Computed values

monoclinic NbTiGeSi$_3$ in C2 | GGA-PBEsol (remark: without LO-TO splitting) | highest zone-center phonon frequency: 402 cm⁻¹
CuAgB2S2Se2 in C2 | LDA | volume: 16 Å³ per atom